At the r2SCAN+rVV10 level, NaCa2SbO in P4/mmm, tetragonal shows an energy of formation of -1.88 eV/atom.

According to DFT-LDA, TiAgAu3 in Cm, monoclinic has a shear modulus of 54 GPa and a Young's modulus of 148 GPa.